formula	system	functional	remark	result
an isolated pair of neutral F and Ar atoms	lowest electronic state found, relative to the separate atoms	scalar-relativistic Hartree-Fock	not checked against measurements	potential energy of interaction with the atoms 2.4 Å apart 0.251 eV
gas-phase reaction Si(CH3)3(OC(CH3)(CHC(CH3)(O))) → Si(CH2)(CH3)(OC(CH3)(CHC(CH3)(O))) + CH4	-	RPBE//PBE0-D3(BJ)	the same calculation in ωB97M-V missed its lab check on main-group barriers	ΔH‡ at 298 K for one step 294.4 kJ/mol
InGaZnO4 in a low-density amorphous state at 5.53 g/cm³	O atom (bonded to 3 In; to 4 In without the defect; 2.37 Å from the defect) at an O vacancy holding two H (charge +2; as one H on metal and a hydroxyl; the missing O was bonded to 3 In and 1 Ga; nearest metals Ga at 1.9 Å, In at 2.3 Å, In at 2.4 Å, In at 2.6 Å and In at 3.5 Å)	DFT (r2SCAN)	such values missed their lab check; a learned potential made the glass; includes a lasting rearrangement of the glass; the sign means little, as η is near 1	¹⁷O NMR quadrupolar coupling parameter C_Q 4.74 MHz; electric field gradient asymmetry parameter 0.97
reaction 2 MoOF4(g) + 3/2 SiH4(g) → Mo(s) + MoO2F2(g) + 3/2 SiF4(g) + 3 H2(g)	-	r2SCAN+rVV10//rev-vdW-DF2	this method missed its lab check, putting depositions too far uphill	reaction energy (electronic) -6.04 eV; ΔrG at 200 °C, pi = 1 bar for every gas -7.08 eV; ΔrG at 300 °C, pi = 1 bar for every gas -7.27 eV; ΔrG at 400 °C, pi = 1 bar for every gas -7.48 eV